Computed values

compound; symmetry; functional; remark; result
Co2 Fe1 Zr1; R-3m; DFT (r2SCAN); -; local magnetic moment on Co 1.53 μB
Y10Ge3Sb3; P-62m; DFT (r2SCAN); -; bulk modulus K 72 GPa
Ag6 Sr2 Zn1; P-3m1; DFT (r2SCAN); -; "L* value 90; CIELAB a* -2; b* 4; CIELAB chroma C* 4"
C5H13N3O4S; P-1; r2SCAN+rVV10 shifted to the HSE06 gap; -; "direct absorption edge (α = 1 μm⁻¹) 4.40 eV; calculated optical absorption onset relative to Eg 0.20 eV; direct absorption edge (α = 10 μm⁻¹) 4.40 eV; absorption coefficient at 589 nm from direct transitions 0.00 per μm; ideal solar cell efficiency for a 0.5 μm thick absorber with direct absorption only 0.0 %"
F5 O2 Sb3; P2/c; r2SCAN+rVV10 shifted to the HSE06 gap; -; "index of refraction for b-polarized light (589 nm) 1.83; refractive index (589 nm, 23° from c) 1.83; principal refractive index at 589 nm (40° from a) 1.90"
Bi1 Ca1 Rb1; P4/nmm; r2SCAN shifted to the HSE06 gap + SOC; -; "n(0) 2.66; ion-clamped dielectric constant 7.05; refractive index n (λ = 589 nm) 3.34; long-wavelength Δn 0.041; birefringence (λ = 589 nm) 0.085; direct absorption edge (α = 1 μm⁻¹) 1.34 eV"
W5Ir6Pt; Immm; DFT (r2SCAN); -; "number of 5d electrons per tungsten atom in filled states 4.9; centroid of the occupied W 5d PDOS (EF = 0) -3.50 eV; number of 5d electrons per iridium atom in filled states 7.9; centroid of the occupied Ir 5d PDOS (EF = 0) -3.81 eV; number of 5d electrons per platinum atom in filled states 8.8; centroid of the occupied Pt 5d PDOS (EF = 0) -4.38 eV"
CdThV2O8; I-4m2; DFT (r2SCAN); -; E_form -2.81 eV atom⁻¹
K3 Mg2 Pa1 S6; C2/m; DFT (r2SCAN); -; r2SCAN band gap without spin-orbit coupling 2.34 eV
tetragonal perovskite SrCrO3; -; r2SCAN+U; elastically unstable; mass per unit volume 5.59 g/cm3
Y4Ru3In; P4/mmm; DFT (r2SCAN); -; "average partial charge on yttrium by Bader partitioning 1.52 e; average partial charge on ruthenium by Bader partitioning -1.69 e; average partial charge on indium by Bader partitioning -1.00 e"
C13H18N2OS; Cc; DFT (r2SCAN); -; r2SCAN band gap without spin-orbit coupling 3.40 eV
Ga2 Ge1 Se6; C2/c; r2SCAN+rVV10; -; "effective hole mass along a direction tilted 7° from the normal to the b–c plane 1.5 m0; mh* along b 1.6 m0; hole effective mass at 7° from the c axis 7.5 m0"
Ga2 Ir2 Si1; P-3m1; DFT (r2SCAN); -; density of states at the Fermi level with spin-orbit coupling 0.39 per eV per atom
Au11 La1 Pd1; C2/m; DFT (r2SCAN); -; "Re εr at 633 nm wavelength -7.2; imaginary relative permittivity (2nk) at 633 nm 17"
Bi2 Cs2 S1 Sc2; I4/mmm; hybrid DFT (HSE06); -; calculated Eg (with SOC) 0.00 eV
Ag1 Se3 Sn1 Y1; Cmcm; DFT (r2SCAN); -; "mh* along b 0.56 m0; mh* (∥ a) 0.92 m0; hole effective mass along c 4.2 m0"
S1 Te4 Zn5; Imm2; r2SCAN+rVV10; -; "mh* (∥ a) 0.15 m0; hole effective mass along c 0.63 m0; mh* along b 23 m0"
Dy1 In1 Ni1; P-62m; DFT (r2SCAN); -; product of resistivity and electron mean free path along the least favourable axis 20.6 ×10⁻¹⁶ Ω m²
Au2 Si1 Te4 Zn1; I-42m; r2SCAN+rVV10; -; "spectral position of the reflectivity minimum 630 nm; minimum reflectance of the dip 33 %"
V2CuAu; P4mm; DFT (r2SCAN); -; "average partial charge on vanadium by Bader partitioning 0.70 e; average partial charge on copper by Bader partitioning -0.37 e; average partial charge on gold by Bader partitioning -1.02 e"
C13H9AuCl3N; P-1; r2SCAN+rVV10; -; "energy above the hull (EAH) 206 meV per atom; cohesive energy per atom 5.04 eV atom⁻¹; mass per unit volume 2.49 g/cm3; spin-orbit-corrected formation energy per atom -0.084 eV atom⁻¹"
Al9 Ca2 La1; R-3m; DFT (r2SCAN); -; "L* value 85; CIELAB a* 2; b* 2; CIELAB chroma C* 3"
Si1 V5; Cmmm; DFT (r2SCAN); -; DOS at EF 0.91 per eV per atom